Computed values

Crystal  Space group  Case  Theory  Remark  Ionization potential [eV]
Cu3In2AlO6  -  (100) thin film, with a thickness of about 14 Å, orientation given in the ordered crystal's own axes  HSE  -  6.53
ordered HfSe1.5S1.5  No. 6  free-standing 2D crystal, 2-layer stack  PBE+D3(BJ)  doubtful  5.62
ordered Hf0.5Zr0.5S2  -  free-standing 2D crystal  GGA-PBEsol  -  6.33
BaAgO2  -  (001) film, about 9 Å thick (on the ordered crystal's own axes), with Mg for the outermost Ba  HSEsol  -  6.32